Calculated properties

Q: What does HSE06 give for a pair made of a Cu atom occupying a Zn lattice site and Li at an interstitial site in wurtzite zinc oxide (space group P6$_3$mc, no. 186) (charge +1, spin 1/2, about C1 symmetry, nucleus: Zn with 4 O at 1.90 to 2.03 Å and 1 Li at 2.42 Å, 3.49 Å from the atom with the most spin)?
A: The quadrupole coupling eQVzz/h of ⁶⁷Zn is -18.4 MHz, the field-gradient asymmetry η is 0.53, the net spin on the atom (in its Voronoi cell) is 0.000 electrons, the net s spin on the atom (in its PAW sphere) is -0.001 electrons, the net p spin on the atom (in its PAW sphere) is -0.001 electrons and the net d spin on the atom (in its PAW sphere) is 0.001 electrons.